formula  system  theory  remark  energy of substitutional Th above the most favourable Th configuration there [eV]  energy of the Th_Ir–V_Ir pair relative to the most stable Th state there [eV]
Th diffusion along the coincidence interface of Ir(111) with TiN(001)  16:11 coincidence cell, rotation angle 4.3°, TiN strained by 3.6% and 0.3%  RPBE  the same calculation in r2SCAN missed its lab check; an idealized interface  0.00  0.27